Calculated properties

When tetragonal silicon(IV) selenide in I-42d, no. 122 is calculated with PBE+D3(BJ), the ΔE (vs. Ibam phase) is -14.94 meV atom⁻¹. When CdI2-type SiS2 in P-3m1 is calculated with LDA (remark: doubtful: it includes the strain energy of another functional's geometry), the ΔE (vs. Ibam phase) is -18.30 meV atom⁻¹. We ran PBE+D3(BJ) on high-temperature clinoenstatite (magnesium metasilicate) and found that its ΔE (vs. Ibam phase) is -72.78 meV atom⁻¹. When cubic beryllium dichloride in Fm-3m, no. 225 is calculated with r2SCAN+D3(BJ), the ΔE (vs. Ibam phase) is 1128 meV atom⁻¹.